formula	space group	system	method	remark	result
elementary step C2H5* → CH3* + CH2* over Mo/Si-terminated MoSi2(110) (tetragonal phase)	-	-	harmonic transition-state theory on rev-vdW-DF2	this method missed its lab check on barriers	log10 of the forward rate constant in s⁻¹ (200 °C) -1.6; log10 of the forward rate constant in s⁻¹ (300 °C) 1.0; log10 of the forward rate constant in s⁻¹ (400 °C) 2.8; log10 of the backward rate constant in s⁻¹ (300 °C, per site at unit coverages) -0.1
low-density amorphous InGaZnO4 (5.53 g/cm³)	-	O atom (bonded to 2 Ga and 1 Zn; 3.31 Å from the defect) at two interstitial H from a split H2 (charge 0; as one H on metal and a hydroxyl; the metals nearest to either H are Zn at 1.7 Å, Zn at 1.7 Å, Zn at 2.3 Å, Ga at 2.4 Å and Ga at 2.6 Å)	r2SCAN	not checked against measurements; a learned potential made the glass; with the core hole its sign may differ	initial-state O 1s binding-energy shift (relative to its element's mean in the defect-free film) -0.34 eV; initial-state O 1s binding-energy shift (relative to the same atom without the defect) -0.08 eV
Zr diffusion along the bcc Mo Σ3[1-10](112) STGB	-	-	PBEsol	the same calculation in r2SCAN missed its lab check	energy of the substitutional Zr above the most stable state of Zr there 0.00 eV; energy of the pair of substitutional Zr and a vacancy on Mo sites above the most stable state of Zr there 2.20 eV
the reaction Ir(C2H4)2(acac)* → Ir(C2H4)(acac)* + C2H4* on Ir(211) precovered with 2.2 Si per nm²	-	1.82 nm² cell, acac: acetylacetonate	RPBE//rev-vdW-DF2	an adsorbed state may be short-lived; only an estimate, as no saddle converged	activation barrier from the adsorbed reactant 0.66 eV
amorphous In-Ga-Zn oxide (In:Ga:Zn = 1:2:1)	-	Ga atom (with a share of the trapped electrons; neighbours O at 1.85, 1.92 and 1.97 Å; nearest metal Zn at 2.44 Å; 1.44 Å from the defect) at an O vacancy with one H 2.4 Å away (charge -1; as H on metal; the missing O was bonded to 3 Ga; the metals nearest to the vacant site are Ga at 1.4 Å, Zn at 2.0 Å, Ga at 2.3 Å, Zn at 3.0 Å and Ga at 3.2 Å)	LAK on r2SCAN geometries	such values missed their lab check; a learned potential made the glass; metals trap two of the electrons, and in HSE06 such forms are almost never as stable as charge +1	quadrupole coupling C_Q of ⁷¹Ga -31.2 MHz; field-gradient asymmetry η 0.29
HfO2	Pca21	pair made of Si on the Hf site and Si on the Hf site, charge -1, spin 1/2, about C1 symmetry, nucleus: O with 1 Si at 1.67 Å and 2 Hf at 2.05 to 2.24 Å, 1.67 Å from the atom with the most spin	r2SCAN on HSE06 geometries	this charge is never the stable one; the electron may be partly the host's own	net spin on the atom (in its Voronoi cell) 0.043 electrons
α-Al2O3	R-3c	pair made of C on the Al site and C on the Al site, charge -2, Ci symmetry, local vibrational mode: the 3rd highest of 5, shared by the defect's C and C	r2SCAN	its lab check passed, but had no case like this	isotope shift of the harmonic wavenumber (¹³C in place of ¹²C at both of the defect's C) -34.1 cm-1
HfZrO4	Pc	W on the Hf site, polar orthorhombic phase, Hf and Zr in alternate (001) planes, charge +1, spin 1/2, about C1 symmetry, nucleus: Hf with 7 O at 2.02 to 2.26 Å, 3.79 Å from the atom with the most spin	HSE06	-	net spin on the atom (in its Voronoi cell) 0.002 electrons; net d spin on the atom (in its PAW sphere) 0.002 electrons
subsurface interstitial H under the Al/Ru-terminated RuAl(110) surface	-	the most weakly bound atom of an adsorbed layer of 10.5 H atoms/nm² (8 per cell), with the others left on the surface, most stable site 2.15 to 4.3 Å deep	RPBE on rescaled rev-vdW-DF2 geometries	the same calculation in rev-vdW-DF2 missed its lab check on pure metals	energy relative to H on the surface 0.89 eV
the aqueous cleavage of the Si-N bond of Si(CH3)(OH)2-NHSiH3 (a cluster model of SiCN) by OH⁻ with N(CH3)4⁺	-	3 further explicit waters, etchant at 1 mol/L, its parts already together, associative path	ωB97M-V/C-PCM//B3LYP-D4	this method missed its lab check; ωB97M-V's Si-N barriers are far below those from measured etch rates	Gibbs energy barrier at 25 °C (largest rise from the reactants or any minimum reached first) 65.1 kJ/mol; log10 of the Eyring rate per bond in s⁻¹ (25 °C, 1 mol/L of preassociated etchant) 1.4
α-cristobalite SiO2(101) with 4.9 single silanols per nm²	-	band of the antisymmetric Hf-N stretch of N bonded to two C and Hf (mixed with the rock of CH3 bonded to N; symmetric N-C stretch of CH3 bonded to N; one mode per cell) at the reacting site after the step Ge-O-H* + Hf(NMe2)4 → Ge-O-Hf(NMe2)3* + HNMe2 (earlier: GeCl4 binds at O-H and loses Cl as HCl, then H2O replaces the grafted group's Cl with OH, releasing HCl (three times)), 1.6 nm² cell	r2SCAN+rVV10	not checked against measurements; the product may have lower forms	infrared intensity (per cell, field normal to the surface) 1.4 km/mol
amorphous In-Ga-Zn-O (In:Ga:Zn = 4:1:1)	-	O atom (bonded to 1 In and 2 Zn; 2.61 Å from the defect) at an O vacancy holding one H (charge -1; as H on metal; the missing O was bonded to 2 In, 1 Ga and 1 Zn; nearest metals In at 1.7 Å, Ga at 1.8 Å, Zn at 2.3 Å, In at 2.5 Å and Zn at 3.8 Å)	r2SCAN	such values missed their lab check; a learned potential made the glass; metals trap two of the electrons, and in HSE06 such forms are almost never as stable as charge +1	quadrupole coupling C_Q of ¹⁷O 4.45 MHz; field-gradient asymmetry η 0.47